DFT results

Formula & Space group & Method & Result \\
\hline
Ba$_4$Hg$_3$Pd & Im-3m, cubic & r²SCAN+rVV10 & formation energy -0.54 eV per atom \\
ZnAl & P4/nmm & a learned potential, in random cells that it relaxed and DFT didn't & ordering energy by a learned potential, in cells that it relaxed and DFT didn't 11 meV per atom \\
BiLiTe$_2$ & I4$_1$/amd, tetragonal & DFT-r2SCAN & electron effective mass 0.09 electron masses \\
CCl$_2$NSSc & Pmc2$_1$, orthorhombic & r²SCAN+rVV10 & density 2.25 g/cm³; energy above competing phases 135 meV/atom; cohesive energy 5.03 eV/atom \\